[GGA-PBE] Al1 As2 In2 Sb1(100) slab (space group Imm2, no. 44), 6.5 Å thick layer: ionization potential (IP) = 4.9 eV
[PBEsol+D3(BJ)] As1 I2 K1 Sr2(11-20) slab (space group P-6m2, no. 187), 6.7 Å thick layer: ionization potential (IP) = 2.1 eV
[HSE06@PBE] CsCl-type TlI(110) slab (space group Pm-3m, no. 221), 11.9 Å thick layer: ionization potential (IP) = 6.0 eV [measured: TlI (Cmcm): ionisation energy 5.6 eV (p-type)]
[GGA-PBEsol] S1 Se1 W1, 2D sheet (remark: doubtful): ionization potential (IP) = 5.8 eV
[GGA-PBEsol] CdZn2S2Se (space group I-4m2), (100) surface, 9.9 Å film: ionization potential (IP) = 5.8 eV
[PBE+D3(BJ)] Au1 Br1 (space group P42/ncm, no. 138), 2D sheet, layer count 1: ionization potential (IP) = 5.4 eV
[DFT-LDA] Al1 Ga1 In4 Se3 Te3, 2D sheet (remark: doubtful): ionization potential (IP) = 5.7 eV
[HSE] LiCuClBr (space group P3m1), (11-20) surface, 3.9 Å film: ionization potential (IP) = 6.3 eV
[PBE0@PBE] Ga1 S1 (space group R3m, no. 160), 2D sheet, layer count 1: ionization potential (IP) = 7.2 eV [measured: Ga1 S1 (P63/mmc): ionisation energy 6.5 eV]
[r2SCAN+D4] Sb2 Se1 Te2 (space group R3m, no. 160), 2D sheet, 3L (remark: doubtful): ionization potential (IP) = 5.3 eV
[GGA-PBEsol] Al1 Ga1 O3(11-20) slab (space group R-3, no. 148), 7.3 Å thick layer: ionization potential (IP) = 7.1 eV
[GGA-PBE] wurtzite GaP(10-10) slab (space group P63mc, no. 186), 6.6 Å thick layer: ionization potential (IP) = 5.3 eV [measured: GaP (F-43m): ionisation energy 6.01 eV]
[LAK] Bi2 Ge1 Se1 Te3 (space group R3m, no. 160), 2D sheet, 2L (remark: doubtful: the k-points may have missed a band edge, or a crossing of bands): ionization potential (IP) = 4.2 eV
[r2SCAN+rVV10] In1 Se1 (space group R3m, no. 160), 2D sheet, 3L: ionization potential (IP) = 5.8 eV
[LAK] Br1 Pb1 S2 Sb1(100) slab (space group C2/m, no. 12), 20.5 Å thick layer: ionization potential (IP) = 5.2 eV
[r²SCAN] B2 KCl (space group Pm-3m), (110) surface, 7.9 Å film: ionization potential (IP) = 5.8 eV [measured: KCl (phase not stated): ionisation energy 8.6 eV (valence band below vacuum level, electron absorption)]
[r²SCAN] Cu2 In1 La1 O4(010) slab (space group C2/m, no. 12), 5.5 Å thick layer: ionization potential (IP) = 4.0 eV
[rev-vdW-DF2] rhombohedral CrBr3, 2D sheet, 2L: ionization potential (IP) = 6.3 eV
[GGA-PBE] Ge1 Mo1 O6 Sr1(11-20) slab (space group P312, no. 149), 5.2 Å thick layer: ionization potential (IP) = 7.5 eV
[HSE] Cd1 Hg1 Te2, (11-20) surface slab, ~9 Å slab cut parallel to the {110} planes of the cubic parent structure: ionization potential (IP) = 5.5 eV
[GGA-PBE] O4 Si1 Sn1(010) slab (space group Cmmm, no. 65), 12.9 Å thick layer: ionization potential (IP) = 7.3 eV
[HSE] zinc blende HgSe(110) slab (space group F-43m, no. 216), 6.6 Å thick layer: ionization potential (IP) = 5.8 eV [measured: HgSe (F-43m): ionisation energy 5.8 eV (photoelectric threshold)]
[GGA-PBEsol] rock salt MgS(001) slab (space group Fm-3m, no. 225), 7.8 Å thick layer: ionization potential (IP) = 5.6 eV
[HSE06@PBE] rock salt CsCl(001) slab (space group Fm-3m, no. 225), 13.8 Å thick layer: ionization potential (IP) = 6.8 eV [measured: CsCl (Pm-3m): ionisation energy 7.71 eV (photoelectric threshold)]
[GGA-PBE] beta-Li3Sb(110) slab, 11.5 Å thick layer: ionization potential (IP) = 4.0 eV [measured: Li3Sb (α, Na3As type, P63/mmc): ionisation energy 3.9 eV (photoemissive threshold)]
[GGA-PBEsol] Hf1 Se4 Zr1(100) slab (space group I-4m2, no. 119), 5.3 Å thick layer: ionization potential (IP) = 5.8 eV
[PW91] Mo1 S1 Se1, 2D sheet (remark: doubtful): ionization potential (IP) = 5.6 eV
[GGA-PBE] Al2 As3 Ga2 Sb1(11-20) slab (space group R3m, no. 160), 8.3 Å thick layer: ionization potential (IP) = 5.0 eV
[PBE0@PBE] Al1 As1, (110) surface slab, roughly 10 angstroms thick: ionization potential (IP) = 6.1 eV
[GGA-PBEsol] rock salt LiCl(110) slab, 3.6 Å thick layer: ionization potential (IP) = 7.0 eV
[DFT-LDA] Ag1 Cl4 In1 (space group C2/m, no. 12), 2D sheet, 2L: ionization potential (IP) = 6.8 eV
[DFT-LDA] Al1 In1 N4 Sc2(010) slab (space group C2/m, no. 12), 4.8 Å thick layer: ionization potential (IP) = 3.9 eV